vanadium disulfide, sheet, two layers, turned 180°, S over S by PBE+D3(BJ) => density of states within about 0.2 eV of the Fermi level 0.401 states/eV per atom, spin polarisation near the Fermi level -24.26 %, largest spin moment on one atom 0.805 μB, binding energy of the two layers 0.382 J/m²